DFT results

GGA-PBEsol run on Cu₃NiNb₂Ti₂ in Pmm2 (remark: doubtful: the cell and its end members may not have kept one structure) finished: energy of mixing from Ti4NiCu3 and Nb4NiCu3 in the Pmm2 structure = -11.39 meV/atom